A two-dimensional crystal of monoclinic InGa2TeSe2 (space group Cm) (1 layer) was studied in r2SCAN+D3(BJ) (remark: doubtful), where its ionization potential equals 5.45 eV.
Within HISS, a two-dimensional crystal of N2S3Cl2 (remark: doubtful) is found to have an ionization potential of 7.26 eV.
Within DFT (PBEsol), the (100) face of triclinic Lu4Hf3O12 (space group P-1) (12.0 Å film) is found to have an ionization potential of 5.64 eV.
Within HSE06+D3, a sheet of ReTe2 (space group P-1) (2 layers) is found to have an ionization potential of 4.88 eV.
The (100) surface of KAuCl2 (space group C2/m) (12.2 Å film) was studied in r2SCAN meta-GGA, where its ionization potential equals 6.53 eV.
A two-dimensional crystal of monoclinic PoHgSe2 (space group C2/m) (3 layers) was studied in r2SCAN+D3(BJ), where its ionization potential equals 5.12 eV.
Within r2SCAN meta-GGA, the (11-20) face of rhombohedral ordered Mg0.2Cd0.8Te (space group R3m) (4.6 Å film) is found to have an ionization potential of 5.73 eV.
The (100) surface of BaMgS2 (space group Pnma) (7.1 Å film) was studied in EV93, where its ionization potential equals 4.80 eV.